Q: What does r2SCAN give for GdHF$_{10}$B$_{2}$ (space group P2$_{1}$/m, monoclinic)?
A: The band gap pressure coefficient is 103 meV/GPa, the calculated dE_g/d ln V is -4.99 eV, the calculated direct-gap volume deformation potential a$_{V}$ is -4.99 eV, the logarithmic volume derivative of the magnetic moment is 0.00 and the B is 48.5 GPa.

Task: estimate the r2SCAN+rVV10 result for the rubidium copper chloride Rb$_{2}$CuCl$_{3}$ (space group Pnma, orthorhombic).
Answer: band gap pressure coefficient 150 meV/GPa, calculated dE_g/d ln V -3.54 eV, calculated direct-gap volume deformation potential a$_{V}$ -3.54 eV and B 23.5 GPa

Task: estimate the r2SCAN result for the scandium vanadium oxide Sc$_{3}$VO$_{7}$ (space group C222$_{1}$, orthorhombic).
Answer: band gap pressure coefficient -3.7 meV/GPa, calculated dE_g/d ln V 0.63 eV, calculated direct-gap volume deformation potential a$_{V}$ -1.67 eV and B 172 GPa

Q: What does r2SCAN+rVV10 give for yttrium chloride (space group C2/m, monoclinic)?
A: The band gap pressure coefficient is -323 meV/GPa, the calculated dE_g/d ln V is 3.84 eV, the calculated direct-gap volume deformation potential a$_{V}$ is 3.56 eV and the B is 11.9 GPa.

Q: What does r2SCAN give for Ca5Te3O14 (space group Cmce)?
A: The band gap pressure coefficient is 43.6 meV/GPa, the calculated dE_g/d ln V is -5.58 eV, the calculated direct-gap volume deformation potential a$_{V}$ is -5.70 eV and the B is 128 GPa.

Task: estimate the r2SCAN+rVV10 result for Sr$_{2}$Sn(Se$_{4}$)(OH)$_{6}$·6H$_{2}$O (space group P$\bar{1}$, triclinic).
Answer: band gap pressure coefficient -32.6 meV/GPa, calculated dE_g/d ln V 1.10 eV, calculated direct-gap volume deformation potential a$_{V}$ 1.32 eV and B 33.9 GPa

Q: What does r2SCAN give for the sodium europium chromium oxide NaEuCr$_{2}$O$_{8}$ (space group I$\bar{4}$m2, tetragonal)?
A: The band gap pressure coefficient is 21.9 meV/GPa, the calculated dE_g/d ln V is -1.51 eV, the logarithmic volume derivative of the magnetic moment is 0.23 and the B is 68.8 GPa.

Q: What does r2SCAN+rVV10 give for GeSi$_{2}$Se$_{6}$ (space group C2/c, monoclinic)?
A: The band gap pressure coefficient is 24.5 meV/GPa, the calculated dE_g/d ln V is -0.64 eV, the calculated direct-gap volume deformation potential a$_{V}$ is -0.64 eV and the B is 26.3 GPa.